Compound  Case  Method  Remark  Atoms-in-molecules (Bader) charge on the reacting oxygen in the activated complex [e]  Atoms-in-molecules (Bader) charge on the reacting hydrogen in the activated complex [e]  Atoms-in-molecules (Bader) charge on the reacting zirconium in the activated complex [e]  Atoms-in-molecules (Bader) charge on the reacting chlorine in the activated complex [e]
α-cristobalite SiO₂(101) surface with 4.9 single silanol groups/nm²  reaction Ge-O-H* + ZrCl4 → Ge-O-ZrCl3* + HCl (next cycle's ligand exchange; following O-H* + GeCl4 → O-GeCl3* + HCl and then O-GeCl3* + H2O → O-GeCl2(OH)* + HCl and then O-GeCl2(OH)* + H2O → O-GeCl(OH)2* + HCl and then O-GeCl(OH)2* + H2O → O-Ge(OH)3* + HCl; the grafted Ge is bonded to one O of the surface), simulation cell of area 1.63 nm²  r2SCAN+rVV10  charges from the smooth valence density  -1.27  0.50  2.49  -0.49